Calculated properties

We ran HSE06//r²SCAN+rVV10 on the removal of one surface atom as SiF(g) on H-terminated Si(111) surface, one H atop each top Si atom, after F substitution of 0.9 H nm⁻² (surface unit cell of 1.15 nm²) (remark: not checked against measurements; an upper bound) and found that its E<sub>rem</sub>, lowest value among the sites found, any ligands sourced from the surface is 6.26 eV.

When the removal of one surface atom as NH3(g) on initially clean GaN(10-10) with 6.1 adsorbed HCl molecules per nm² (surface unit cell of 0.99 nm²) is calculated with r²SCAN+rVV10 (remark: not checked against measurements; an upper bound), the E<sub>rem</sub>, lowest value among the sites found, any ligands sourced from the surface is 4.64 eV.

When the removal of one surface atom as Cu(g) on Cu(110) surface carrying 16.7 adsorbed oxygen atoms per nm², with no termination before adsorption (surface unit cell of 0.72 nm²) is calculated with rev-vdW-DF2//r²SCAN+rVV10 (remark: not checked against measurements; a rebuilt layer, which a real surface needn't reach; an upper bound; r2SCAN+rVV10's magnetism here may be an artefact), the E<sub>rem</sub>, lowest value among the sites found, any ligands sourced from the surface is 3.93 eV.

We ran HSE06//r²SCAN+rVV10 on the removal of one surface atom as SiF4(g) on Si0.5Ge0.5(100)-(2×1), with one Cl on each dimer atom, after replacing 4.9 Cl per nm² by F (1.23 nm² cell) (remark: not checked against measurements; a rebuilt layer, which a real surface needn't reach; an upper bound; one random arrangement of the alloy) and found that its E<sub>rem</sub>, lowest value among the sites found, any ligands sourced from the surface is 1.36 eV.

We ran HSE06//r²SCAN+rVV10 on the removal of one surface atom as H2O(g) on rearranged form of amorphous InGaZnO4 with OH, after adsorbing 6.9 HCl per nm² (1.16 nm² cell) (remark: not checked against measurements; a rebuilt layer, which a real surface needn't reach; an upper bound; one patch of a glass that a learned potential made) and found that its E<sub>rem</sub>, lowest value among the sites found, any ligands sourced from the surface is 0.66 eV.

When the removal of one surface atom as Al(g) on Al(110) surface carrying 4.4 adsorbed sulfur atoms per nm², with no termination before adsorption (surface unit cell of 0.90 nm²) is calculated with rev-vdW-DF2//r²SCAN+rVV10 (remark: not checked against measurements; a rebuilt layer, which a real surface needn't reach; an upper bound), the E<sub>rem</sub>, lowest value among the sites found, any ligands sourced from the surface is 3.05 eV.

We ran RPBE//r²SCAN+rVV10 on the removal of one surface atom as HfF4(g) on surface of amorphous HfO<sub>2</sub>, initially clean, on which O atoms at an areal density of 5.0 nm⁻² have each been replaced with 2 F (surface unit cell of 1.20 nm²) (remark: not checked against measurements; a rebuilt layer, which a real surface needn't reach; an upper bound; one patch of a glass that a learned potential made) and found that its E<sub>rem</sub>, lowest value among the sites found, any ligands sourced from the surface is 1.10 eV.

When the removal of one surface atom as Mo(g) on Mo(110) surface carrying 1.2 adsorbed sulfur atoms per nm², with no termination before adsorption (surface unit cell of 0.84 nm²) is calculated with RPBE//r²SCAN+rVV10 (remark: not checked against measurements; an upper bound), the E<sub>rem</sub>, lowest value among the sites found, any ligands sourced from the surface is 6.78 eV.

When the removal of one surface atom as TiCl(g) on bare TiN(100) following chlorine adsorption, 8.4 × 10¹⁴ cm⁻² Cl added (surface unit cell of 0.71 nm²) is calculated with RPBE//r²SCAN+rVV10 (remark: not checked against measurements; an upper bound), the E<sub>rem</sub>, lowest value among the sites found, any ligands sourced from the surface is 5.62 eV.

When the removal of one surface atom as C(g) on initially unpassivated, dimerized diamond (100) in the symmetric (2×1) structure, after adsorbing 7.9 oxygen atoms per nm² (surface unit cell of 1.01 nm²) is calculated with rev-vdW-DF2//r²SCAN+rVV10 (remark: not checked against measurements; a rebuilt layer, which a real surface needn't reach; an upper bound; its electronic state is in doubt; r2SCAN+rVV10's magnetism here may be an artefact), the E<sub>rem</sub>, lowest value among the sites found, any ligands sourced from the surface is 11.02 eV.

We ran r²SCAN+rVV10 on the removal of one surface atom as H2O(g) on HBr/TiO<sub>2</sub>(110) (rutile, 1.7 molecules nm⁻² adsorbed on the clean surface) (surface unit cell of 1.15 nm²) (remark: not checked against measurements; an upper bound; sensitive to the slab's thickness) and found that its E<sub>rem</sub>, lowest value among the sites found, any ligands sourced from the surface is 3.18 eV.

We ran HSE06//r²SCAN+rVV10 on the removal of one surface atom as AlF3(g) on amorphous Al<sub>2</sub>O<sub>3</sub> with 2.7 HF nm⁻² adsorbed on the clean surface (surface unit cell of 1.11 nm²) (remark: not checked against measurements; a rebuilt layer, which a real surface needn't reach; an upper bound; one patch of a glass that a learned potential made) and found that its E<sub>rem</sub>, lowest value among the sites found, any ligands sourced from the surface is 5.09 eV.